First-principles data

AsScSe (I4/mmm, No. 139) was studied in SOGGA11 (remark: without LO-TO splitting), where its highest optical phonon frequency at Γ equals 234 1/cm.

Within r2SCAN, Ni4Pt (I4/m, No. 87) (under uniaxial strain of -4.5% in the [110] direction) (remark: without LO-TO splitting) is found to have a highest optical phonon frequency at Γ of 277 1/cm.

Within PBEsol+D3(BJ)+SOC, Al3InP2Sb2 (R3m, No. 160) (remark: without LO-TO splitting) is found to have a highest optical phonon frequency at Γ of 435 1/cm.

Ir5Ni (P4/mmm, No. 123) ((110) in-plane biaxial strain of -1%) was studied in PBEsol (remark: without LO-TO splitting), where its highest optical phonon frequency at Γ equals 265 1/cm.

Within r2SCAN, BaSrSb2O4Cl2 (Amm2) (remark: without LO-TO splitting) is found to have a highest optical phonon frequency at Γ of 603 1/cm.

HfNbSn (I4/mmm) was studied in r2SCAN (remark: without LO-TO splitting), where its highest optical phonon frequency at Γ equals 244 1/cm.

Zr2S2SeTe (P3m1) (on the lattice of Pt2S2SeTe) was studied in rVV10 (remark: without LO-TO splitting), where its highest optical phonon frequency at Γ equals 338 1/cm.

hexagonal ZrO (P-62m) was studied in r2SCAN (remark: without LO-TO splitting), where its highest optical phonon frequency at Γ equals 529 1/cm.

Within r2SCAN, Cd2Se5Sn2Zn (R3m, No. 160) (remark: without LO-TO splitting) is found to have a highest optical phonon frequency at Γ of 204 1/cm.

Cu2Nb (Immm, No. 71) (using the NbPd2 cell parameters) was studied in HSE06 (remark: without LO-TO splitting), where its highest optical phonon frequency at Γ equals 176 1/cm.

AgAlAu2 (P4/mmm, No. 123) was studied in PBEsol (remark: without LO-TO splitting), where its highest optical phonon frequency at Γ equals 250 1/cm.

AsBiMg4N6 (Cm, No. 8) was studied in PBEsol (remark: without LO-TO splitting), where its highest optical phonon frequency at Γ equals 761 1/cm.

Within MACE-MPA-0 (machine-learned potential), GaSbO4 (P21/c) (remark: without LO-TO splitting) is found to have a highest optical phonon frequency at Γ of 762 1/cm.

Within r2SCAN, ordered In0.2Al0.8N (I-4, No. 82) (remark: without LO-TO splitting) is found to have a highest optical phonon frequency at Γ of 719 1/cm.

Within optB88-vdW, orthorhombic CuTe (remark: without LO-TO splitting) is found to have a highest optical phonon frequency at Γ of 207 1/cm.

Cl2Se2Ti (P-1, No. 2) (using the ZrSe2Cl2 cell parameters) was studied in PET-OMAD-S+D3(BJ) (machine-learned potential) (remark: without LO-TO splitting), where its highest optical phonon frequency at Γ equals 337 1/cm.

Within PBEsol, Ir2MnSc2Sn (P-3m1, No. 164) (remark: without LO-TO splitting) is found to have a highest optical phonon frequency at Γ of 265 1/cm.

Within PBEsol, AsN2SbTi4 (P-6m2, No. 187) (remark: without LO-TO splitting) is found to have a highest optical phonon frequency at Γ of 573 1/cm.

CrMo (Fd-3m) was studied in PBEsol (remark: without LO-TO splitting), where its highest optical phonon frequency at Γ equals 249 1/cm.

Within PBEsol, Y3SeP2 (Immm) (remark: without LO-TO splitting) is found to have a highest optical phonon frequency at Γ of 304 1/cm.

AuCs2F6Li (I4/mmm, No. 139) (shear strain of +4.5% between the [110] and [001] directions) was studied in r2SCAN+D3(BJ) (remark: without LO-TO splitting), where its highest optical phonon frequency at Γ equals 590 1/cm.

MgAl2SeSTe2 (P1) was studied in MACE-MPA-0 (machine-learned potential) (remark: without LO-TO splitting), where its highest optical phonon frequency at Γ equals 378 1/cm.

Within PBEsol, PdTi5 (Cmmm, No. 65) (under uniaxial strain of +2% in the [100] direction) (remark: without LO-TO splitting) is found to have a highest optical phonon frequency at Γ of 270 1/cm.

Within r2SCAN, Al3AsInSb3 (P3m1, No. 156) (using the InGa3AsSb3 cell parameters) (remark: without LO-TO splitting) is found to have a highest optical phonon frequency at Γ of 352 1/cm.

Within HSE06, CaGeZn3 (P4mm, No. 99) (remark: without LO-TO splitting) is found to have a highest optical phonon frequency at Γ of 213 1/cm.

Within PET-OMat-S (machine-learned potential), Hg3Se3TeZn (Pm, No. 6) (remark: without LO-TO splitting) is found to have a highest optical phonon frequency at Γ of 195 1/cm.

Within PBEsol, AgAlS3Zn (Cm, No. 8) (using the AgZnGaS3 cell parameters) (remark: without LO-TO splitting) is found to have a highest optical phonon frequency at Γ of 467 1/cm.

Within bond-order (force field), zinc-blende CdSe (F-43m) (+1.5% uniaxial strain along [110]) (remark: without LO-TO splitting) is found to have a highest optical phonon frequency at Γ of 226 1/cm. In experiments on unstrained CdSe (zincblende, F-43m), the zone-centre TO phonon is 169 cm⁻¹ (300 K).

Within PBEsol, GeMgO6Sc2 (R-3, No. 148) (remark: without LO-TO splitting) is found to have a highest optical phonon frequency at Γ of 685 1/cm.

Within GAM, CdHg3Se2Te2 (Cmm2, No. 35) (remark: without LO-TO splitting) is found to have a highest optical phonon frequency at Γ of 140 1/cm.

MgCdSi2As4 (I-4) (+2.4% uniaxial strain along [110], other dimensions held) was studied in r2SCAN (remark: without LO-TO splitting), where its highest optical phonon frequency at Γ equals 383 1/cm.

Within HSE06, VMnAl2 (F-43m) (remark: without LO-TO splitting) is found to have a highest optical phonon frequency at Γ of 434 1/cm.